DFT results

We ran optB88-vdW//rev-vdW-DF2 on the conversion of surface-bound HCOOH to surface-bound COOH and one H adatom on Mo(321) with acac preadsorbed at an areal density of 1.8 nm⁻² (1.67 nm² cell, acac: acetylacetonate) (remark: the same calculation in rev-vdW-DF2 missed its lab check on clean surfaces' barriers; the layer has a lower arrangement that the search missed; any barrier to entering the layer is left out) and found that its energy of the transition state relative to the gas-phase reactant is -1.49 eV. We ran RPBE//rev-vdW-DF2 on Cl* on Si-terminated PtSi(011) (b < a < c) pre-covered with 5.1 F nm⁻² (1.58 nm² cell) (remark: the same calculation in rev-vdW-DF2 missed its lab check on clean surfaces; the surface itself rearranges; the layer rearranges into a higher form than its reference, and a lower one may exist) and found that its adsorption energy (negative if bound) is -2.36 eV and its change in adsorption energy from the clean surface (positive if weaker) is 1.13 eV. We ran HSE06 ΔSCF on r2SCAN+rVV10 geometries on a C atom (bonded to 3 H and Al; one of 2 alike) of intact adsorbed AlMe2Cl on Si(100)-(2×1):F with F–Si–Si–F dimers (coverage 0.85 per nm²) (remark: its lab check passed, but had no case like this; at best metastable, as a reacted form is lower) and found that its core-level C 1s binding energy (from the vacuum level of the adsorbate-free surface, calibrated to one measured line) is 289.11 eV. When fluorinated MgO(111), with 13.1 F per nm² (1.22 nm² cell) is calculated with HSE06-D3(BJ)//r2SCAN+rVV10, the highest occupied level of the slab (relative to vacuum) is -8.96 eV and the lowest unoccupied level of the slab (relative to vacuum) is -1.80 eV. We ran PBEsol (partly with r2SCAN force constants) + T-matrix on the Be$_{C}$ defect in β-SiC (charge +4, Be relaxed off the site, like an interstitial beside a vacancy) (remark: not checked against measurements; the defect's scattering is probably a little low; a charged defect's resonance can depend on the cell's size; from a small supercell, whose images affect the defect strongly) and found that its lowest resonant phonon-scattering frequency (sharp or broad, from the scattering phase shifts) is 5.8 THz. We ran all-electron r2SCAN ΔSCF on r2SCAN+rVV10 geometries on an N atom (bonded to H, C and N) of gaseous 1,2,4-triazole (isolated molecule) and found that its core-level N 1s binding-energy shift (relative to N bonded to 3 H in gaseous NH3) is 2.12 eV. We ran ωB97X-D3(BJ) on the transition state of the gas-phase insertion Si(CH3)3(N(CH3)2) + SiHCl → CH3N(CH3)Si(CH3)2SiHClCH3 (singlet path) and found that its Si-C distance (breaking bond) is 2.18 Å, its Si-C Mayer bond order (breaking bond) is 0.55, its Si-Si distance (forming bond) is 2.46 Å, its Si-Si Mayer bond order (forming bond) is 0.65, its Si-C distance (forming bond) is 2.17 Å and its Si-C Mayer bond order (forming bond) is 0.63. When the etch step (*N)3Si(OH) + H2O(g) + H2O(g) → (*N)2Si(OH)2 + *NH + H2O(g) (H2O breaking the Si-N back bond, with a second H2O as the proton's relay) on NH$_{2}$/NH-terminated a-Si$_{3}$N$_{4}$ (4.3 NH$_{2}$ nm⁻², 4.3 NH nm⁻²) (at the Si that starts bonded to O at 1.65, N at 1.73, N at 1.78 and N at 1.79 Å, whose 1.78 Å bond breaks, 1.16 nm² cell) is calculated with RPBE//r2SCAN+rVV10 (remark: not checked against measurements; its edge-sharing tetrahedra may be unusually reactive; one patch of a glass that a learned potential made; one site of one small amorphous model; the surface is metastable, as it has a lower form), the reaction energy (from the separated reactants to the separated products) is 0.65 eV and the reaction energy (from the separated reactants to the adsorbed products, before desorption) is 0.45 eV. We ran PBEsol ΔSCF on r2SCAN+rVV10 geometries on a C atom (in C7H6O; bonded to H, O and C, and to C of the surface) of reacted benzaldehyde (turned into C8H9O (with CH3 from the slab, on Si)) on a-SiO$_{2}$ terminated by OSi(CH3)3 (2.1 nm⁻²) and OH (2.1 nm⁻²) (coverage 0.69 per nm²) (remark: its lab check passed, but had no case like this; one small patch, and a learned potential made the glass; the surface is metastable, as it has a lower form; other products may be lower) and found that its core-level C 1s binding energy (from the vacuum level of the adsorbate-free surface, calibrated to one measured line) is 291.44 eV. We ran HSE06 on a vacancy of B in h-BN in P63/mmc (net spin 2 μB at charge -1 and 1 μB at charge -2) (remark: other motions may carry the capture; one vibration describes it poorly; such barriers missed their lab check, and real ones can be far lower) and found that its Marcus capture barrier (electron capture at charge -1) is 0.06 eV. When zinc blende AlN with Hf on 2.08% of the cation sites and C on 2.08% of the anion sites (stress-free, one quasi-random Al47HfCN47 cell) is calculated with r2SCAN+rVV10, the effective coordination number of C is 3.9 and the mean bond length of C is 1.946 Å. We ran r2SCAN+rVV10 on the etch step CH3F(g) → CH3 (on 3 Nb) + F (on 3 Nb) (CH3F breaking its C-F bond) on uncovered Nb(110) surface (1.23 nm² cell) and found that its Bader charge of the reacting C atom at the transition state is 0.16 e and its Bader charge of the reacting F atom at the transition state is -0.73 e. We ran r2SCAN with HSE06 band edges on the Ti$_{In}$ defect in ordered In$_{0.25}$Al$_{0.75}$As in P-43m, no. 215 (an ordered alloy, with the pure elements as reservoirs) (remark: not checked against measurements) and found that its formation energy with Fermi level in mid gap is 0.30 eV and its most stable charge with Fermi level in mid gap is 0.00 e. When CH$_{3}$C(CH)C(CH$_{2}$)CH$_{3}$ on the Al/Ru-terminated (110) surface of RuAl is calculated with r2SCAN+rVV10//rev-vdW-DF2 (remark: the same calculation in rev-vdW-DF2 missed its lab check; the slab's lower magnetic state isn't used), the formation energy (against CH4(g) and H2(g)) is 4.54 eV. When one impact of a neutral 50 eV Ar atom on Si0.5Ge0.5(100)-(2×1), with one Cl on each dimer atom (incident at 75° from the normal, on a line that passes 1.96 Å from Cl 2.0 Å above the top and 1.78 Å from Cl 1.9 Å above the top, slab at 0 K, depths below the host's highest atom, negative above it) is calculated with r2SCAN molecular dynamics (remark: one trajectory, not a mean), the kinetic energy of the projectile (at 137.9 fs) is 47.03 eV. We ran RPBE on P hopping between interstitial positions in Co in P6$_{3}$/mmc, no. 194 (ferromagnetic, at the highest saddle for diffusion within the (001) plane, P next to 6 Co, host Co displaced off the lattice sites) and found that its Bader charge of P is -0.25 e, its Bader volume of P is 11.6 Å³, its magnetic moment of P is 0.04 μB and its change in total magnetic moment from the perfect crystal is -2.9 μB. We ran r2SCAN with half a core hole on an O atom (neighbours Zn at 1.86 Å (which has 4 O), Zn at 1.89 Å (4 O), Zn at 1.89 Å (4 O)) in amorphous In-Ga-Zn oxide (In:Ga:Zn = 1:3:6) (defect-free, quenched sample 7, 1 eV broadening, energy scale calibrated to ZnO's measured peak) (remark: such values missed their lab check; a learned potential made the glass) and found that its peak energy of the O K-edge absorption (5th of 5 peaks) is 545.2 eV. When a missing nitrogen atom with 2 added hydrogen atoms near the interface of SiO$_{2}$ with the polar faces of GaN (1.3 Å into the GaN from interface 1, the Ga face, (0001), of GaN against SiO2) is calculated with HSE06 (remark: one site in one model; the passivant doesn't stay bonded at the defect; the defect moves or rebonds away from this site; its depth differs with its charge), the net spin moment (charge state +5) is 0.00 μB. When the first intermediate in the aqueous cleavage of the Ge-O bond of Ge(OH)3-OSiH3 (a cluster model of SiGe's oxide) by acid hydrolysis with H3O⁺ (2 further explicit waters, etchant at 1 mol/L, associative path; at this point: adduct) is calculated with ωB97M-V/SMD//B3LYP-D4, the Ge-O Wiberg bond order (bond to the leaving group) is 0.67, the intrinsic atomic orbital charge on the central Ge is 1.76 e and the intrinsic atomic orbital charge on the leaving O is -1.00 e. When Mg on Ge's site in alpha-quartz GeO2 in P3121 (charge +2, spin 2, about C1 symmetry, nucleus: O with 1 Ge at 1.80 Å, with the most spin) is calculated with r2SCAN on HSE06 geometries (remark: a lower, rearranged state exists; the ground state is unsure; in a test radical the isotropic part was over 25% off the all-electron value), the isotropic ¹⁷O hyperfine coupling a is -32.1 MHz and the axial ¹⁷O hyperfine coupling b (A∥ = a + 2b) is -31.7 MHz. When an O vacancy with 2 Al in place of 2 Hf beside it near the interface of amorphous HfO2 on amorphous InGaZnO4 (5.7 Å into the amorphous HfO2 from interface 1) is calculated with HSE06 (remark: one site in one model; the defect moves or rebonds away from this site), the net spin moment (charge state +1) is 1 μB and the largest Hirshfeld spin of one atom, on O (charge state +1) is 0.66 μB. When the Re$_{Sb}$ defect in rhombohedral Sb$_{2}$Te$_{3}$ is calculated with r2SCAN+rVV10 (remark: the spin is unsure), the unpaired electrons (charge 0) is 2, the unpaired electrons (charge -1) is 1, the local moment on the Re atom (charge 0, in its PAW sphere) is 1.34 μB and the local moment on the Re atom (charge -1, in its PAW sphere) is 0.74 μB. We ran PBEsol on r2SCAN geometries on amorphous Zr$_{41}$Si$_{11}$N$_{48}$ with one added P atom (relaxed from the largest voids, mean over sites) (remark: not checked against measurements; a learned potential made the glass) and found that its solution energy (against bulk P) is -0.43 eV. We ran PBEsol ΔSCF on r2SCAN+rVV10 geometries on an F atom (bonded to 2 Hf of the surface) of reacted SiF4 (split into F3Si (on Hf and O) and F (on Hf)) on bare monoclinic-phase HfO$_{2}$ (001) substrate (coverage 0.95 per nm²) (remark: its lab check passed, but had no case like this; the surface is metastable, as it has a lower form; other products may be lower) and found that its core-level F 1s binding energy (from the vacuum level of the adsorbate-free surface, calibrated to one measured line) is 690.59 eV.